DFT results

[MS-B86bl] Al2TeSe4 (I4/m): ΔEf = -0.62 eV atom⁻¹
[DFT (PBEsol)] V4CP2N (P-3m1), S-on-N substitution, sublattice concentration 1/4: energy of substitution = 1.67 eV
[DFT (PBEsol)] lanthanum indium germanide La3In2Ge (P-3m1), (10-10)-oriented surface, film thickness 4.7 Å: workfunction = 3.36 eV
[PBEsol+D3(BJ)] magnesium cadmium tin oxide MgCd2Sn3O6 (P1), S-on-O substitution (next to 2 Cd and 2 Sn), sublattice concentration 1/12: calculated maximum gap around the Fermi energy = 1.471 eV, calculated E_gap (HOMO-LUMO) = 1.471 eV
[r2SCAN+SOC] La-Ni-Sn compound La6NiSn2 (P31m) (remark: doubtful: the cell's symmetry or starting geometry may have kept it from a lower structure): D(E) averaged from about 0.4 eV below to about 0.4 eV above EF = 1.088 states/eV per atom
[hybrid DFT (HSE06)] Pt-Au compound Pt2Au3 (R-3m), (10-11)-oriented surface, film thickness 4.9 Å: D(E) averaged from about 0.2 eV below to about 0.2 eV above EF = 0.443 states/eV per atom
[HISS] AlCuSeTe (Cc), (010)-oriented surface, film thickness 12.2 Å: calculated bandgap = 2.47 eV
[DFT (PBEsol)] zirconium lead oxide ZrPbO4 (I41md), (110)-oriented surface, film thickness 12.3 Å: electron affinity χ = 6.50 eV